Formula & Symmetry & Case & Method & Remark & Result \\
\hline
α-quartz SiO2 & P3221 & Ga on Si's site next to N on O's site, charge 0, spin 1, about C1 symmetry, nucleus: O with 1 Si at 1.59 Å and 1 Ga at 1.77 Å, 2.8 Å from the atom with the most spin & DD-PBE0 on HSE06 geometries & - & isotropic hyperfine interaction with the oxygen-17 nucleus -7.07 MHz; ¹⁷O anisotropic hfi parameter (A∥ − a)/2 -3.09 MHz; quadrupolar coupling constant χ of oxygen-17 -4.93 MHz; ∫(ρ↑ − ρ↓) dV over the atom's Voronoi cell 0.032 electrons \\
cyclo-CH(SiCl)CHCHCHCH/NiSi(111) (Ni/Si termination) & - & - & r²SCAN+rVV10//rev-vdW-DF2 & the same calculation in rev-vdW-DF2 missed its lab check & energy of formation from HCl(g), SiH$_{4}$(g), CH$_{4}$(g) and H$_{2}$(g) 3.68 eV \\